{"compound": "In1 Te1", "system": "nanosheet", "method": "DFT (PBEsol)", "average in-plane Young's modulus of the sheet [N/m]": 42.77}